First-principles data

Calculations on ordered Hg0.625Zn0.375S0.875Se0.125 (P3m1, No. 156) with Stillinger-Weber (force field) (remark: without LO-TO splitting) yield a top zone-centre optical mode of 445 cm-1. Calculations on ordered Al0.25Ga0.75N (P3m1, No. 156) (-1.5% uniaxial strain parallel to [11-20]) with DFT-PBEsol yield a cell volume per atom of 11 Å^3/atom. Calculations on SrW6O18 (P6/mmm, No. 191) with DFT-r2SCAN yield a mean density of states in a window of roughly ±0.4 eV centred on EF of 0.168 states/eV per atom. Calculations on Ga3AlIn2N6 (P31m) (+1.5% uniaxial strain along [1-100]) with GFN1-xTB (tight binding) yield a strain energy per atom of 1.170 meV per atom and a longitudinal stress in uniaxial tension (+) or compression (−) of 1.750 GPa. With AM05, we obtain for BaAl2HfO6 (Imm2) a CBM effective mass of 1.44 m0. Calculations on a sheet of AlSb (+1.5% uniaxial strain in its plane, at right angles to a shortest lattice vector, other dimensions held) with DFT-PBEsol yield a work function φ of 4.3 eV. With DFT-PBE, we obtain for NaLaZr2O6 (P4/mmm, No. 123) (pressure: 4 GPa) a ΔV/V0 of -2.406 %. With DFT-PBEsol, we obtain for Mg3ZnSn2O8 (R-3m) a mass density of 5.267 g cm⁻³, a mean nearest-neighbour distance of 2.004 Å, a lattice parameter a of 6.090 Å, a unit-cell edge length c of 14.83 Å and an average nearest-neighbor distance at the 4-coordinate Sn site of 1.972 Å. Calculations on RuFeSi4 (R-3m) with PET-OMat-S (machine-learned potential) (remark: without LO-TO splitting) yield a top zone-centre optical mode of 345 cm-1. With r2SCAN+D3(BJ), we obtain for gray arsenic (R-3m, No. 166) a total energy with respect to the Pm-3m structure of -119.0 meV per atom. With DFT-PBE, we obtain for ordered PbS0.5Se0.5 (R-3m, No. 166) a ΔHf of -0.6 eV per atom. Calculations on zirconium germanate (P21, No. 4) with DFT (LDA) yield a calculated band gap of 3.4 eV.